Crystal & Symmetry & System & Functional & Remark & Result \\
\hline
zinc-blende ZnS & F$\bar{4}$3m & Al$_\text{Zn}$-H$_\text{i}$ pair, most stable geometry for each charge state & hybrid DFT (HSE06) & not checked against measurements & minimum principal component of the elastic dipole tensor for q = 0 (positive = expansive) -1.9 eV; middle principal value of the elastic dipole tensor P$_{ij}$ at q = 0 (positive = expands the crystal) 1.4 eV; elastic dipole tensor, max. principal value (q = 0, > 0 for expansion) 1.4 eV \\
beta-gallium oxide & C2/m & Si$_\text{Ga}$-Zn$_\text{Ga}$ pair, most stable geometry for each charge state & DD-r²SCAN & the supercell may bias an open shell's anisotropy; not checked against measurements & lowest eigenvalue of the elastic dipole tensor in charge state +1, with the Fermi level at the VBM (positive for lattice expansion) -3.3 eV; middle eigenvalue of the elastic dipole tensor, charge state +1, E$_{F}$ at the valence band maximum (positive for lattice expansion) -0.9 eV; maximum eigenvalue of the elastic dipole tensor P$_{ij}$ for q = +1 and E$_{F}$ = E$_{VBM}$ (positive = expansive) 1.6 eV \\
monoclinic HfO2 & P21/c & In on Hf's site next to N on O's site, in its lowest form at each charge & hybrid DFT (HSE06) & the supercell may bias an open shell's anisotropy; not checked against measurements & lowest eigenvalue of the elastic dipole tensor in charge state +3, with the Fermi level at the VBM (positive for lattice expansion) 5.1 eV; middle eigenvalue of the elastic dipole tensor, charge state +3, E$_{F}$ at the valence band maximum (positive for lattice expansion) 12.9 eV; maximum eigenvalue of the elastic dipole tensor P$_{ij}$ for q = +3 and E$_{F}$ = E$_{VBM}$ (positive = expansive) 17.5 eV \\
A-lanthanum oxide & - & N$_\text{O}$-Zr$_\text{La}$ pair, most stable geometry for each charge state & hybrid DFT (HSE06) & not checked against measurements & lowest eigenvalue of the elastic dipole tensor in charge state -2, with the Fermi level at the VBM (positive for lattice expansion) -2.1 eV; middle eigenvalue of the elastic dipole tensor, charge state -2, E$_{F}$ at the valence band maximum (positive for lattice expansion) 3.9 eV; maximum eigenvalue of the elastic dipole tensor P$_{ij}$ for q = -2 and E$_{F}$ = E$_{VBM}$ (positive = expansive) 5.9 eV \\
indium phosphide & - & C$_\text{P}$-O$_\text{P}$ pair, most stable geometry for each charge state & DD-r²SCAN & - & minimum principal component of the elastic dipole tensor for q = 0 (positive = expansive) -17.9 eV; middle principal value of the elastic dipole tensor P$_{ij}$ at q = 0 (positive = expands the crystal) -17.5 eV; elastic dipole tensor, max. principal value (q = 0, > 0 for expansion) -9.3 eV \\
wurtzite BeO & P63mc & Li on Be's site next to interstitial H, in its lowest form at each charge & HSEsol & not checked against measurements & minimum principal component of the elastic dipole tensor for q = 0 (positive = expansive) 6.3 eV; middle principal value of the elastic dipole tensor P$_{ij}$ at q = 0 (positive = expands the crystal) 10.9 eV; elastic dipole tensor, max. principal value (q = 0, > 0 for expansion) 11.3 eV \\
silicon & - & S$_\text{Si}$-Ni$_\text{i}$ pair, most stable geometry for each charge state & DD-r²SCAN & - & minimum principal component of the elastic dipole tensor for q = 0 (positive = expansive) -4.7 eV; middle principal value of the elastic dipole tensor P$_{ij}$ at q = 0 (positive = expands the crystal) -4.4 eV; elastic dipole tensor, max. principal value (q = 0, > 0 for expansion) 14.8 eV \\
cubic yttrium oxide & Ia$\bar{3}$ & Pt$_\text{i}$ center, ground-state configuration along the migration path & hybrid DFT (HSE06) & a rival form or path lies close; not checked against measurements & lowest eigenvalue of the elastic dipole tensor in charge state +2, with the Fermi level at the VBM (positive for lattice expansion) 4.1 eV; middle eigenvalue of the elastic dipole tensor, charge state +2, E$_{F}$ at the valence band maximum (positive for lattice expansion) 9.5 eV; maximum eigenvalue of the elastic dipole tensor P$_{ij}$ for q = +2 and E$_{F}$ = E$_{VBM}$ (positive = expansive) 25.5 eV \\